## HfTa3Pt4Si4 (Pm)
r²SCAN+SOC results
atomic volume: 15.2 A^3/atom

## LiMoOsAl (F-43m), (110) surface, 4.3 Å film
MACE-MPA-0 (machine-learned potential) results
E<sub>surf</sub>: 1.81 J/m2

## EuCoO3 (Pnma), (100) surface, 10.6 Å film
DFT-HSE06 results
highest spin magnetic moment among all atomic sites: 6.014 μB

## Pb2CdSeTe2 (Imm2), (010) surface, 9.3 Å film
PET-OMat-S (machine-learned potential) results
E<sub>surf</sub>: 0.15 J/m2

## As2 Hf1 Ni2 (P-3m1, #164)
HISS results
mean density of states in a window of roughly ±0.4 eV centred on E<sub>F</sub>: 0.341 states/eV per atom

## Cu1 Ni3 (Imm2, #44), (100) surface, 4.9 Å thick film
DFT-PBEsol results
nearest-neighbor distance averaged over all atoms: 2.367 Å
height difference between the highest and lowest nuclei in the film: 3.666 Å
shortest interatomic distance: 2.353 Å

## Co3 Ni1 (Pmmn, #59)
DFT-PBEsol results
mean density of states in a window of roughly ±0.2 eV centred on E<sub>F</sub>: 0.696 states/eV per atom
spin polarization ratio near the Fermi energy: -54.20 %
G<sub>VRH</sub>: 125.1 GPa
Hill-averaged Young's modulus: 320.5 GPa
highest spin magnetic moment among all atomic sites: 1.673 μB
Poisson's ratio (Voigt–Reuss–Hill average): 0.281

## HgZn3S4 (Amm2)
DFT-PBEsol results
G<sub>VRH</sub>: 26.95 GPa
Hill-averaged Young's modulus: 71.93 GPa
Poisson's ratio (Voigt–Reuss–Hill average): 0.335
longitudinal acoustic velocity (polycrystalline average): 4.537 km/s
isotropic aggregate V<sub>S</sub>: 2.262 km/s
Debye temperature from elastic constants: 275.2 K